low-density a-InGaZnO4 model with ρ = 5.53 g·cm⁻³, O atom (bonded to 1 In, 1 Ga and 1 Zn; 2.44 Å from the defect) at interstitial H (charge -1; as a hydroxyl; nearest metals In at 2.5 Å, In at 2.7 Å, Zn at 2.7 Å, In at 2.7 Å and In at 2.9 Å) by LAK on r2SCAN geometries (remark: such values missed their lab check; a learned potential made the glass; metals trap two of the electrons, and in HSE06 such forms are almost never as stable as charge +1; includes a lasting rearrangement of the glass) => oxygen-17 quadrupolar coupling C_Q -4.91 MHz
WCl5 adsorbate on the (0001) surface of α-quartz SiO2 with a geminal silanol coverage of 9.7 per nm², molecular adsorbate, areal density 0.70 nm⁻² by r2SCAN+rVV10 => adsorbate charge state from Bader charge analysis (net charge, electron gain negative) -0.05 e, adsorption-induced vacuum level shift 0.26 eV, magnitude of the net Hirshfeld spin moment on the adsorbate 0.97 μ_B
amorphous HfO2 with 6.7 OH/nm², reaction O-H* + HfCp(NMe2)3 → O-Hf(C5H5)(NMe2)2* + HNMe2 (HfCp(NMe2)3 = (cyclopentadienyl)tris(dimethylamido)hafnium) at a full inhibitor layer of bis(dimethylamino)dimethylsilane (bound by SiMe2(NMe2)2 + H* → SiC4H12N* + C2H7N; 1.7 per nm²), less one molecule per cell,, 1.19 nm² surface unit cell, gas-phase pressure of 10 Pa by transition-state theory on r2SCAN+rVV10 (remark: not checked against measurements; from a constrained structure, not a true saddle; one patch of a glass that a learned potential made; with estimated vibrations) => Ea(from adsorbed state, 250 °C) in the Arrhenius rate law 0.46 eV, log10 of the forward prefactor in s⁻¹ at 250 °C, with the adsorbed state as the initial state 8.1, log10 of the surface reaction rate constant relative to the adsorbed state, k in s⁻¹, T = 250 °C 3.7, log10 of the reverse rate constant in s⁻¹ at 250 °C 9.4, log10 of the reaction probability per surface collision at 250 °C -2.7
O2 dissociation (O2* → 2 O*) on Ru(0001) with 5.9 preadsorbed C2H5 per nm², slab area 1.02 × 10⁻¹⁴ cm² per cell by optB88-vdW//rev-vdW-DF2 (remark: not checked against measurements; an adsorbed state may be short-lived) => energy of reaction with all species adsorbed separately -3.81 eV
atomic Cl adsorbed on Si(100)-(2×1), with one Cl on each dimer atom, coverage 0.85 per nm² by r2SCAN+rVV10 (remark: a bond of the surface opens; some Bader basins are ill defined) => adsorbate charge state from Bader charge analysis (net charge, electron gain negative) -0.77 e
the reactant complex of the gas-phase oxidative addition MoCp(CO)(NO) + HI → MoHCpI(CO)(NO), singlet by ωB97X-D3(BJ) => sum of Hirshfeld atomic charges Σq over the fragment from reactant 1 -0.19 e
SO2Cl2 adsorbed on the hydroxylated (0001) surface of α-Al2O3, with 15.3 bridging OH groups per nm², molecular adsorbate, areal density 0.73 nm⁻² by ωB97M-V//r2SCAN+rVV10 (remark: not checked against measurements) => adsorption energy (negative if bound) -0.54 eV
product complex of the gas-phase ligand exchange Cu(iPr-amd) + AlCl3 → CuCl + Al(iPr-amd)Cl2, singlet; iPr-amd: N,N'-diisopropylacetamidinate by r2SCAN-D4//ωB97X-D3(BJ) (remark: not checked against measurements) => enthalpy minus the summed enthalpies of the isolated reactants, all at 298 K -310.8 kJ/mol
the reaction Hhfac* → hfac* + H* on Ir(111), Hhfac: hexafluoroacetylacetone (enol), hfac: hexafluoroacetylacetonate by RPBE//rev-vdW-DF2 => transition-state energy referenced to the vapor-phase reactant 0.98 eV
elementary step N2H4* → NH2NH* + H* over Mo(110) in the presence of 1.7 adsorbed PhEt molecules per nm², 1.75 nm² cell, PhEt: ethylbenzene by rev-vdW-DF2 (remark: this method missed its lab check on clean surfaces' barriers; the search may have missed a lower arrangement of the layer; any barrier to entering the layer is left out) => transition-state energy referenced to the vapor-phase reactant -0.85 eV